Computed values

SrHfO₃ (Cmcm, No. 63) (under biaxial strain of -1.5% in the (010) plane) was studied in r²SCAN+D3(BJ), where its one-third of the trace of the high-frequency dielectric tensor equals 4.096 and its long-wavelength index of refraction (isotropic average) equals 2.024.
Within PET-OMat-S (machine-learned potential), AgRh₃Cu₆ (Pm, No. 6) is found to have a bulk modulus of 158 GPa.
Within GGA-PBEsol, Ba₂Nb₂O₇ (C2/m, No. 12) is found to have an aggregate shear-wave velocity VS of 1.891 km s⁻¹ and a Debye temperature from elastic constants of 233.8 K.
Cd₇ZnTe₈ (P3m1, No. 156) was studied in GGA-PBEsol, where its lowest zone-center optical phonon frequency (negative if imaginary) equals 14.74 cm-1.
Ti5VCN5 (P3m1) was studied in SevenNet-0 (machine-learned potential), where its formation energy per atom equals -1.50 eV per atom.
Within SevenNet-0 (machine-learned potential), TiIrBi (F4̄3m, No. 216) (under 2 GPa) is found to have a lowest zone-center optical phonon frequency (negative if imaginary) of 130.1 cm-1.
Within GGA-PBEsol, Ti₂Pb (Cmcm, No. 63) is found to have a lowest zone-center optical phonon frequency (negative if imaginary) of 64.72 cm-1.
Sc₂Al₂AsS₃ (Imm2, No. 44) was studied in r²SCAN+rVV10, where its atomic volume equals 18.1 Å³/atom.
CsCa₄As₃ (P4/mmm, No. 123) was studied in GGA-PBEsol, where its atomic volume equals 35.0 Å³/atom.
BeCdGe₂Bi₄ (I4̄, No. 82) was studied in SevenNet-0 (machine-learned potential), where its atomic volume equals 32.8 Å³/atom.
Ga₂AlN₃ (P3m1, No. 156) was studied in HSE06+BSE, where its n(589 nm) with excitonic effects equals 2.326.
Within HSE, La₂PtGa₃ (Imm2, No. 44) is found to have a formation energy per atom of -0.95 eV per atom.
Within GGA-PBEsol, SnSi3 (Pmn21) (on the lattice of GeSi3) is found to have a mean density of states in a window of roughly ±0.2 eV centred on EF of 0.049 states/eV per atom.
γ-TiCu (P4/nmm) (+2.4% biaxial strain in the (100) plane) was studied in PET-OMAD-S (machine-learned potential), where its strain-induced change in total energy equals 7.414 meV per atom and its half-trace of the in-plane stress tensor (compression negative) equals 3.492 GPa.
CaMgTl₂Cl₆ (R3̄, No. 148) was studied in DSH, where its calculated minimum direct energy gap equals 6.767 eV.
V₃P (Pm3̄n, No. 223) was studied in r²SCAN, where its atomic volume equals 12.2 Å³/atom.
Ni₅BiTe₂ (I4/mmm, No. 139) was studied in vdW-DF-cx, where its mean density of states in a window of roughly ±0.2 eV centred on EF equals 0.736 states/eV per atom.
Within r²SCAN, Mg5S4Te (I-4m2) (-2% biaxial strain in the (001) plane) is found to have an ε⊥ (normal to the (001) plane) of 2.896 %.
Within MACE-MPA-0 (machine-learned potential), Ca₂HfNbN₄ (P2/m, No. 10) is found to have a bulk modulus of 168 GPa.
Within GGA-PBEsol, NbVN₂ (Imm2, No. 44) (uniaxial strain ε = +1.2% along [001]) is found to have a calculated energy gap of 0.00 eV.
V₂MoFe (Fm3̄m, No. 225) (at the lattice parameters of V₂CrFe) was studied in WC, where its mean density of states in a window of roughly ±0.2 eV centred on EF equals 0.497 states/eV per atom and its highest spin magnetic moment among all atomic sites equals 0.000 Bohr magnetons.
ilmenite-type ZnTiO₃ (R3̄, No. 148) (uniaxial strain ε = +2.25% along [0001]) was studied in r²SCAN+D3(BJ)-ATM, where its atomic volume equals 10.4 Å³/atom.
MnTiF₆ (R3̄, No. 148) was studied in PET-OMat-S (machine-learned potential), where its lowest zone-center optical phonon frequency (negative if imaginary) equals 42.33 cm-1.
CaSb₂S₃O (Cm, No. 8) was studied in GGA-PBEsol, where its D_calc equals 3.906 g/cm³, its average nearest-neighbor distance equals 2.356 angstrom, its a equals 11.88 angstrom, its unit cell dimension b equals 3.830 angstrom, its lattice constant c equals 8.543 angstrom and its angle β between the conventional lattice vectors a and c equals 120.0 deg.